DFT-HSE06 run on CdSn3Se4 (space group #123) finished: K0 = 53 GPa
MACE-MPA-0 (machine-learned potential) run on Hg2Cu3 (space group #12) finished: K0 = 85 GPa
PET-OMAD-S (machine-learned potential) run on Y3NO3 (space group R-3m) finished: K0 = 80 GPa
DFT-HSE06 run on HfTiGe (space group I4/mmm) finished: K0 = 143 GPa
DFT-PBEsol run on Mo2GeSi3 (space group #38) finished: K0 = 209 GPa
DFT-PBEsol run on CaTl2Cl4 (space group #12) finished: K0 = 13 GPa
DFT-HSE06 run on HfGaAl2 (space group P4/mmm) finished: K0 = 105 GPa
SevenNet-l3i5 (machine-learned potential) run on CoNi3Fe2 (space group #10) finished: K0 = 202 GPa
MACE-MPA-0 (machine-learned potential) run on BaSrAl2Ga2O8 (space group P-3) finished: K0 = 90 GPa
DFT-PBEsol run on CsCdSbCl6 (space group P312) finished: K0 = 14 GPa
MACE-MPA-0 (machine-learned potential) run on Cs2K2OIBr (space group #107) finished: K0 = 11 GPa
DFT-PBEsol run on Hg2Ag3 (space group #12) finished: K0 = 99 GPa
DFT-PBEsol run on HfNiCuIn (space group F-43m) finished: K0 = 152 GPa
DFT-PBEsol run on SrCaMgPSb (space group #36) finished: K0 = 42 GPa
DFT-PBEsol run on Pt8AgAu (space group #10) finished: K0 = 254 GPa
PET-MAD-S 1.6 (machine-learned potential) run on Cs2NaAlBr6 (space group #225) finished: K0 = 19 GPa